Calculated properties

At the RPBE//rev-vdW-DF2 level, the reaction WH2Cp2(g) + 4 CH3OH(g) → W(s) + 5 C2H4(g) + 4 HCHO(g) (remark: this method missed its lab check, putting depositions too far uphill) shows a ΔE_rxn (electronic) of 2.95 eV, a ΔrG at 200 °C, pi = 1 bar for every gas of -0.70 eV, a ΔrG at 300 °C, pi = 1 bar for every gas of -1.36 eV and a ΔrG at 400 °C, pi = 1 bar for every gas of -2.02 eV.